Simulation summary

Compound & System & Theory & Remark & C_Q(¹⁷O) [MHz] \\
\hline
low-density a-InGaZnO$_4$ model with ρ = 5.53 g·cm⁻³ & O atom (bonded to 1 Ga and 2 Zn; 2.52 Å from the defect) at an O vacancy holding two H (charge +2; as one H on metal and a hydroxyl; the missing O was bonded to 2 In and 2 Zn; nearest metals In at 1.9 Å, In at 2.1 Å, Zn at 2.4 Å, Zn at 3.1 Å and Ga at 3.6 Å) & HSE06 on r2SCAN geometries & such values missed their lab check; a learned potential made the glass & 4.80 \\